DFT results

Q: What does optB86b-vdW give for O2Pt (No. 166)?
A: The magnetic moment is 0.00 μB/atom.

Task: estimate the DFT (r2SCAN) result for O10Sn3Zn4 (No. 2).
Answer: magnetic moment 0.00 μB/atom

Task: estimate the DFT (r2SCAN) result for Au4Be2Bi (No. 63).
Answer: magnetic moment 0.00 μB/atom

Q: What does DFT (r2SCAN) give for AgKO14Si4Ta2 (No. 4)?
A: The magnetic moment is 0.00 μB/atom.

Task: estimate the r²SCAN+rVV10 result for KFeAlH6 (C2/m).
Answer: magnetic moment 0.00 μB/atom

Task: estimate the optB86b-vdW result for AuBiBrK (No. 129).
Answer: magnetic moment 0.00 μB/atom

Q: What does DFT (r2SCAN) give for N4SiSrW (No. 1)?
A: The magnetic moment is 0.00 μB/atom.

Q: What does HSE06+D3 give for AlAuTe2 (No. 122)?
A: The magnetic moment is 0.00 μB/atom.

Q: What does DFT (r2SCAN) give for As6Rh7Y4 (No. 229)?
A: The magnetic moment is 0.00 μB/atom.

Q: What does r²SCAN+rVV10 give for Ga2Se5 (P21212)?
A: The magnetic moment is 0.00 μB/atom.

Task: estimate the DFT (r2SCAN) result for HgNaPt (No. 216).
Answer: magnetic moment 0.00 μB/atom

Q: What does vdW-DF-cx give for C2Na3Pd (No. 166)?
A: The magnetic moment is 0.00 μB/atom.